Within RPBE on r²SCAN geometries, Sb solute in niobium disilicide in P6$_2$22, no. 180 (element-rich limits at μ$_i$ = μ$_i$(pure element) or where a vacancy formation energy reaches zero, other compounds neglected) (remark: not checked against measurements) is found to have an equilibrium activation energy of diffusion as an interstitial, from its most stable site (Nb-rich) of 6.00 eV and an equilibrium activation energy of diffusion as an interstitial, from its most stable site (Si-rich) of 5.21 eV.